triclinic C13H16Ru (#2) by rVV10 => lowest optical phonon at the zone centre (negative if imaginary) 35.49 cm⁻¹
cubic Ti3ZnLi2O8 (#198), (001) biaxial strain, ε = +0.8% by DFT-PBEsol => lowest optical phonon at the zone centre (negative if imaginary) 90.67 cm⁻¹, mean electronic relative permittivity 4.984, long-wavelength refractive index (mean over directions) 2.233
Zr3RhFe2Al3 (P-62m) by DFT-HSE06 => lowest optical phonon at the zone centre (negative if imaginary) 124.4 cm⁻¹
monoclinic Ni2Ge3 (#15) by PET-OMat-S (machine-learned potential) => lowest optical phonon at the zone centre (negative if imaginary) 67.95 cm⁻¹
cubic Au3PO4 (#215) by DFT-PBEsol => lowest optical phonon at the zone centre (negative if imaginary) -111.2 cm⁻¹, reflectance at 589 nm 14.41 %, refractive index at 589 nm 1.874, extinction coefficient at 589 nm 0.706, refractive index at 193 nm 2.200, extinction coefficient at 193 nm 1.107
Ga2CS (I-42d) by DFT-PBEsol => lowest optical phonon at the zone centre (negative if imaginary) 112.0 cm⁻¹, mean electronic relative permittivity 7.959, long-wavelength refractive index (mean over directions) 2.821
Cd6TeS5 (P31m) by PET-OMat-S+D3(BJ) (machine-learned potential) => lowest optical phonon at the zone centre (negative if imaginary) 35.39 cm⁻¹
Cu2TiTe3 (P21/m) by rVV10 => lowest optical phonon at the zone centre (negative if imaginary) 44.01 cm⁻¹
cubic PtCa2 (#225) by SevenNet-l3i5 (machine-learned potential) => lowest optical phonon at the zone centre (negative if imaginary) 98.62 cm⁻¹
tetragonal Ru4Cr (#87) by SevenNet-l3i5 (machine-learned potential) => lowest optical phonon at the zone centre (negative if imaginary) 118.3 cm⁻¹
cubic In6Mg2N (#225) by DFT-HSE06 => lowest optical phonon at the zone centre (negative if imaginary) 13.80 cm⁻¹
ZnLi7 (Fm-3m) by SevenNet-0 (machine-learned potential) => lowest optical phonon at the zone centre (negative if imaginary) 92.53 cm⁻¹
monoclinic Sc3AsS3 (#11) by DFT-r2SCAN => lowest optical phonon at the zone centre (negative if imaginary) 66.46 cm⁻¹
tetragonal Bi3FeRh4La2 (#115) by PET-OMat-S (machine-learned potential) (remark: not the ground state) => lowest optical phonon at the zone centre (negative if imaginary) 39.12 cm⁻¹
Pb2SnHg2Se5 (R3m) by SevenNet-l3i5 (machine-learned potential) => lowest optical phonon at the zone centre (negative if imaginary) -54.07 cm⁻¹
tetragonal Sn2SeTe (#123), lattice fixed to that of Ge2SeTe by PET-OMat-S (machine-learned potential) => lowest optical phonon at the zone centre (negative if imaginary) 36.08 cm⁻¹
orthorhombic Sn5Ge2Si3 (#44) by MACE-MPA-0 (machine-learned potential) => lowest optical phonon at the zone centre (negative if imaginary) 27.24 cm⁻¹
high-pressure UO3, +3.6% [100]/[010] shear strain by DFT-r2SCAN => lowest optical phonon at the zone centre (negative if imaginary) 64.49 cm⁻¹, mean electronic relative permittivity 5.771, long-wavelength refractive index (mean over directions) 2.402
rhombohedral BiTh (#166), under uniaxial strain of +2% in the [0001] direction, other dimensions fixed by DFT-PBEsol => lowest optical phonon at the zone centre (negative if imaginary) 43.74 cm⁻¹
tetragonal AlFe4Hf5 (#123) by MACE-MPA-0 (machine-learned potential) => lowest optical phonon at the zone centre (negative if imaginary) 41.46 cm⁻¹
trigonal Bi2UO6 (#164) by DFT-PBEsol => lowest optical phonon at the zone centre (negative if imaginary) 65.61 cm⁻¹, mean electronic relative permittivity 7.836, long-wavelength refractive index (mean over directions) 2.799, birefringence (extraordinary less ordinary index) -0.024
tetragonal TaNa3Se4 (#121) by MACE-MPA-0 (machine-learned potential) => lowest optical phonon at the zone centre (negative if imaginary) 30.09 cm⁻¹
tetragonal Pt3Mn2 (#139) by MACE-MPA-0 (machine-learned potential) (remark: not the ground state) => lowest optical phonon at the zone centre (negative if imaginary) 67.07 cm⁻¹
tetragonal FeYO3 (#99) by MACE-MPA-0 (machine-learned potential) (remark: not the ground state) => lowest optical phonon at the zone centre (negative if imaginary) -79.85 cm⁻¹